Simulation summary

Crystal  Space group  System  experimental value  Functional  Remark  Result
(110) Bi2PbTl2 surface  #107  -  -  r²SCAN+rVV10  perhaps lowered by a distortion  surface energy 0.40 J/m2
Y2SbO8As  #13  -  -  DFT-r2SCAN  -  shear modulus 57 GPa; Young's modulus 152 GPa
In3AuPd2Ti3Li2  #107  -  -  HSEsol  the magnetic order is undecided  largest atomic moment 0.99 μB; magnetisation 0.02 T; lead of parallel spins over the best other order -6 meV per magnetic atom
C-type lutetium pyrosilicate  -  -  -  r²SCAN, from the elastic constants  -  longitudinal sound speed of a polycrystal 6.38 km/s; shear sound speed of a polycrystal 3.36 km/s; Debye temperature from the elastic constants 473 K
(01-13) CdI surface  #164  -  -  r²SCAN+rVV10  -  surface energy 0.19 J/m2
B4CN2  I41/amd  -  -  DFT-PBEsol  -  shear modulus 276 GPa; Young's modulus 643 GPa
Zn2LiGeO4  #121  -  -  anisotropic Eliashberg theory in PBEsol  -  superconducting temperature by anisotropic Eliashberg theory 9.5 K
B3 beryllium telluride  -  -  -  Boltzmann equation in r²SCAN  -  share of the lattice thermal conductivity that is tunnelling between modes at 300 K by the Boltzmann equation in r2SCAN 0.23 %; ratio of the best direction's lattice thermal conductivity to the worst's at 300 K by the Boltzmann equation in r2SCAN 1.00; lattice thermal conductivity in its worst direction at 300 K by the Boltzmann equation in r2SCAN 77.32 W/(m K); mean width of the phonons, as a share of their frequency, at 300 K by the Boltzmann equation in r2SCAN 0.23 %; mean lattice thermal conductivity in r2SCAN at 300 K 77.3 W/(m K)
(10-12) GaIn7Se8 surface  #186  -  -  DFT-r2SCAN  -  surface energy 0.45 J/m2
ZnIn4P4Te  R3m  -  -  DFT-r2SCAN  -  bulk modulus 43 GPa
Ti3ScS4  #187  -  -  DFT-r2SCAN  -  bulk modulus 134 GPa
Tm5S7  #12  -  -  r²SCAN+rVV10  -  volume 23.2 Å³/atom
KGaSe2  I-4m2  (114) surface  -  r²SCAN+rVV10  -  surface energy 0.38 J/m2
BiMg2BaSb  #62  -  -  DFT-r2SCAN  -  density 5.25 g/cm³; energy above competing phases 38 meV/atom; cohesive energy 2.90 eV/atom
SnAs3  #58  temperature: 300  -  Boltzmann equation in PET-MAD, on a structure that the potential relaxed and DFT didn't  -  mean lattice thermal conductivity at 300 K by the Boltzmann equation in a learned potential 9.32 W/(m K); lattice thermal conductivity in its best direction at 300 K by the Boltzmann equation in a learned potential 21.65 W/(m K); lattice thermal conductivity in its worst direction at 300 K by the Boltzmann equation in a learned potential 2.02 W/(m K); ratio of the best direction's lattice thermal conductivity to the worst's at 300 K by the Boltzmann equation in a learned potential 10.71; mean lattice thermal conductivity with one isotope of each element at 300 K by the Boltzmann equation in a learned potential 9.55 W/(m K); mean width of the phonons, as a share of their frequency, at 300 K by the Boltzmann equation in a learned potential 0.59 %
Ta2Nb4PtAl  Pmmm  (100) surface  -  DFT-r2SCAN  -  surface energy 2.49 J/m2
(11-22) Sc5Ge3 surface  #193  -  -  DFT-r2SCAN  -  surface energy 1.45 J/m2
SnNiLi2O4  #91  temperature: 300  -  r²SCAN+U  -  share of the heat-carrying phonons' scattering that is by four-phonon collisions at 300 K by the Boltzmann equation in r2SCAN+U 16.1 %; free path beyond which half of the heat is carried at 300 K by the Boltzmann equation in r2SCAN+U 35.4 nm
Al4CdAs4S  #160  -  -  DFT-r2SCAN  -  magnetic moment 0.00 μB/atom
LiNbO3-type ScFeO3  -  -  -  r²SCAN+U  -  computed least direct gap 3.03 eV
ringwoodite (magnesium orthosilicate)  -  temperature: 300  Mg2SiO4 (forsterite, Pnma): thermal conductivity = 5.1 W/(m K) (average value)  Boltzmann equation in r²SCAN  -  mean lattice thermal conductivity in r2SCAN at 300 K 33.3 W/(m K); lattice thermal conductivity in its worst direction at 300 K by the Boltzmann equation in r2SCAN 33.34 W/(m K); ratio of the best direction's lattice thermal conductivity to the worst's at 300 K by the Boltzmann equation in r2SCAN 1.00; mean width of the phonons, as a share of their frequency, at 300 K by the Boltzmann equation in r2SCAN 0.79 %; share of the lattice thermal conductivity that is tunnelling between modes at 300 K by the Boltzmann equation in r2SCAN 1.95 %
SnZn2GeN4  #31  -  -  r²SCANh  -  magnetic moment 0.00 μB/atom
Zn4SeS3  #160  -  -  DFT-HSE06  -  volume 20.7 Å³/atom
MoU5  #183  -  -  r²SCAN+rVV10  -  volume 19.1 Å³/atom
Al2GaC  #166  -  -  DFT-r2SCAN  -  magnetic moment 0.00 μB/atom
BaCaAg10  P6/mmm  -  -  DFT-PBEsol  -  volume 20.9 Å³/atom
Li6BP3O8  #44  start: r²SCAN  -  GW (G0W0@r²SCAN)  -  computed band gap 1.65 eV
Sn5Hf3S12  #166  -  -  r²SCAN+rVV10  -  volume 23.2 Å³/atom
CdCu2GeSe2S2  #5  temperature: 300  -  DFT-HSE06  -  lattice thermal conductivity along c at 300 K by the Boltzmann equation in HSE06 4.05 W/(m K)
Mo2SnO8  #5  -  -  r²SCAN+rVV10, harmonic  -  lowest optical phonon at Γ (negative if imaginary) by r2SCAN 75 cm⁻¹; highest phonon at Γ without the LO shift by r2SCAN 1028 cm⁻¹; lowest phonon among the waves that double the cell (negative if imaginary) by r2SCAN 19 cm⁻¹; most imaginary phonon (negative, or 0 if there is none) by r2SCAN 0 cm⁻¹; top of the phonon spectrum by r2SCAN 1042 cm⁻¹; mean phonon frequency by r2SCAN 397 cm⁻¹
La2Te3 (lanthanum sesquitelluride)  #62  -  La2Te3 (I-43d): band gap = 1.4 eV  r²SCAN+rVV10  -  computed band gap 0.37 eV
Ti2NbB6  P6/mmm  -  -  DFT-r2SCAN  -  phonon-limited resistivity at 300 K along the best direction in r2SCAN 5.55 μΩ cm; ratio of the highest to the lowest resistivity by direction in r2SCAN 1.01; phonon-limited resistivity at 77 K by Ziman's formula 0.21 μΩ cm; rise of the phonon-limited resistivity with temperature at 300 K in r2SCAN 0.521 % per K; Drude lifetime of the electrons at 300 K in r2SCAN 22.5 fs; plasma energy in r2SCAN 6.24 eV